At the r2SCAN+rVV10 level, KTlInAlTe₄ (P4/nbm) shows a calculated Eg of 1.1 eV.
According to hybrid DFT (HSE06), Sr₂Ce₂O₅ (Pbam) has a calculated Eg of 2.0 eV.
At the hybrid DFT (HSE06) level, MgRuP (Pnma) shows a calculated Eg of 0.0 eV.
According to DD-RSH-CAM with spin-orbit coupling, CsRbSn₂P₂ (P3m1) has a calculated Eg of 1.2 eV.